r2SCAN predicts that W2CoIr intermetallic (space group Pmma) (1/1 superlattice) has a mean interatomic distance between cobalt and its 12 nearest neighbouring atoms of 2.688 Å.
HSE06 predicts that VMo2Si3C6 (space group P3m1) has an average DOS within approximately ±0.4 eV of the Fermi level of 0.281 states/eV per atom.
HISS+SOC predicts that WRe4Al (space group F-43m) has an average DOS within approximately ±0.4 eV of the Fermi level of 0.601 states/eV per atom.
LDA gives LiBSe2 (space group I-42d) an E_f of -0.57 eV atom⁻¹.
PBEsol predicts that Ti2AgAu intermetallic (space group Pmm2) (1/1 superlattice) has a total magnetic moment per atom of 0.22 Bohr magnetons per atom.
r2SCAN predicts that the tin lead telluride SnPbTe2 (space group P-6m2) (2/2 superlattice) has a volume of 34.2 A^3/atom.
OFR2 predicts that the nickel iridium silicide NiIr2Si2 (space group P-3m1) has a calculated band gap of 0.00 eV.
PBEsol gives Hf3Ti3Te4Se2 (space group R32) (1 + 1 superlattice) an average DOS within approximately ±0.4 eV of the Fermi level of 0.318 states/eV per atom.